Pb7S2Se5 (Immm); GGA-PBE; E_f: -0.56 eV atom⁻¹
Cu1 Ga1 S1 Se1 (Cc); GGA-PBE; minimum first-shell distance around Se: 2.452 Å; largest Se–ligand distance in the first coordination shell: 2.462 Å
Al6 Ga1 N8 Sc1 (C2/m); GGA-PBE; mh* (harmonic average over directions): 0.555 mₑ
Cd1 S2 Sn1 (R3m), -0.75% [1-100] uniaxial strain; PBE+D3(BJ) (remark: doubtful); static k value: 13.5